formula; symmetry; system; method; average nearest-neighbor outward relaxation at the defect site [Å]; greatest distance moved by any host atom [Å]
NbC; I4/mmm; neutral C vacancy, under -0.8% of biaxial strain in the (001) plane, 32-atom cell; PBEsol; 0.094; 0.105
rhombohedral Ca2NI; R-3m; neutral V_Ca, supercell size: 28 atoms; PBEsol; 0.257; 0.258
AgGaSn2O6; R3; neutral Ga-on-Ag antisite, 40-atom cell; PBE; -0.357; 0.358
trigonal TiHf2CN2; P3m1; neutral V_Hf (next to 3 C and 3 N), supercell size: 24 atoms; PBE; 0.085; 0.110